First-principles data

According to r2SCAN+rVV10, a Hf atom (bonded to 3 N and 5 C, and to O of the surface) of intact adsorbed HfCp(NMe2)3 on clean hexagonal La2O3(0001) (θ = 0.83 nm⁻²) has a shortest Hf-N bond distance of 2.17 Å, a max. Hf-N bond distance of 2.18 Å, a shortest Hf-C bond distance of 2.63 Å, a max. Hf-C bond distance of 2.67 Å, a hafnium–oxygen bond distance to the surface of 2.06 Å and a height along the surface normal, measured from the adsorbate-free slab's topmost heavy atom of 2.5 Å.